Q: What does r²SCAN+U give for K2CoV2O7 (P-421m) (at 300 K)?
A: The lattice thermal conductivity along the a axis is 1.5 W/(m·K), the lattice thermal conductivity along the b axis is 1.5 W/(m·K) and the c-axis phonon thermal conductivity k$_{ph}$ is 0.69 W/(m·K).

Task: estimate the r²SCAN result for Na4RuH6 (R-3c) (at 300 K).
Answer: lattice component of thermal conductivity (κ$_l$) 2.8 W/(m·K), k$_L$ (no isotope scattering) 2.8 W/(m·K) and lattice heat diffusivity 1.4 mm²/s

Q: What does r²SCAN give for La$_3$Ga$_5$O$_{12}$ (lanthanum gallium garnet) (Ia$\bar{3}$d, No. 230) (at 600 K)?
A: The lattice component of thermal conductivity (κ$_l$) is 3.7 W/(m·K), the lattice thermal conductivity κ$_L$ for 100 nm grains is 2.4 W/(m·K), the lattice heat diffusivity is 1.2 mm²/s, the 4ph percentage of the scattering rate of heat-carrying modes is 6 and the coherences' conductivity κ$_C$ as a percentage of total lattice thermal conductivity is 24.

Task: estimate the r²SCAN result for RhSi$_2$O(PO$_4$)$_3$ (P321, No. 150) (at 600 K).
Answer: lattice thermal conductivity along the a axis 1.9 W/(m·K) and lattice thermal conductivity along the b axis 1.9 W/(m·K)